Calculated properties

gaseous Mo(NtBu)(NH2)⁺, triplet, cation of: amido(tert-butylimido)molybdenum | ωB97X-D3(BJ) | Hirshfeld charge on Mo: 0.93 e | Hirshfeld (stockholder) charge of the t-BuN moiety: 0.09 e | amido ligand charge (Hirshfeld): -0.02 e | spin population (Hirshfeld) of the molybdenum atom: 2.09 | Hirshfeld spin population on the NtBu ligand: -0.14 | Hirshfeld spin population of the amido group: 0.05
gaseous MoCl3(OtBu)⁺, doublet, cation of: (tert-butoxo)trichloromolybdenum | ωB97X-D3(BJ) | Hirshfeld charge on Mo: 0.82 e | lowest Cl Hirshfeld atomic charge: -0.03 e | max. Hirshfeld charge on one Cl atom: 0.00 e | Hirshfeld charge on the tert-butoxide ligand: 0.24 e | spin population (Hirshfeld) of the molybdenum atom: 0.74 | minimum Hirshfeld atomic spin population ρ$_s$(Cl): 0.03
gaseous MoI5⁺, triplet, rearranged, cation of: molybdenum pentaiodide | ωB97X-D3(BJ) (remark: a ground state's spin is unsure) | Hirshfeld charge on Mo: 0.36 e | lowest I Hirshfeld atomic charge: 0.07 e | max. Hirshfeld charge on one I atom: 0.18 e | spin population (Hirshfeld) of the molybdenum atom: 0.85 | minimum Hirshfeld atomic spin population ρ$_s$(I): -0.01 | max. Hirshfeld spin on any one I atom: 0.47
gaseous MoCl4(NEt2)⁺, singlet, cation of: tetrachloro(diethylamido)molybdenum | ωB97X-D3(BJ) (remark: the ion is at best metastable) | Hirshfeld charge on Mo: 0.79 e | lowest Cl Hirshfeld atomic charge: -0.11 e | max. Hirshfeld charge on one Cl atom: -0.01 e | q$_{Hirshfeld}$(NEt2): 0.46 e
gaseous Mo(PhEt)(CO)⁻, doublet, anion of: carbonyl(ethylbenzene)molybdenum | ωB97X-D3(BJ) | Hirshfeld charge on Mo: 0.26 e | Hirshfeld charge on the ethylbenzene ligand: -0.80 e | q$_{Hirshfeld}$(CO): -0.46 e | spin population (Hirshfeld) of the molybdenum atom: 0.52 | Hirshfeld spin population on the ethylbenzene ligand: 0.06 | Hirshfeld spin population of the CO ligand: 0.43
gaseous MoMeF, name: fluoro(methyl)molybdenum | ωB97X-D3(BJ) | Hirshfeld charge on Mo: 0.51 e | net Hirshfeld charge on the Me ligand: -0.20 e | Hirshfeld charge on F: -0.32 e | spin population (Hirshfeld) of the molybdenum atom: 3.80 | Hirshfeld spin population on the methyl ligand: 0.10 | spin population (Hirshfeld) of the fluorine atom: 0.10
gaseous MoCp2Me2, name: bis(cyclopentadienyl)dimethylmolybdenum | ωB97X-D3(BJ) | Hirshfeld charge on Mo: 0.48 e | Hirshfeld charge per Cp ligand: -0.03 e | Hirshfeld group charge of each methyl ligand: -0.21 e
gaseous Mo(cod)(CO)2⁻, doublet, anion of: dicarbonyl(1,5-cyclooctadiene)molybdenum | ωB97X-D3(BJ) | Hirshfeld charge on Mo: 0.32 e | Hirshfeld charge on the 1,5-cyclooctadiene ligand: -0.71 e | lowest net charge of one carbonyl ligand from Hirshfeld population analysis: -0.37 e | highest sum of the C and O Hirshfeld charges within one carbonyl ligand: -0.24 e | spin population (Hirshfeld) of the molybdenum atom: 0.40 | Hirshfeld spin population on the 1,5-cyclooctadiene ligand: 0.33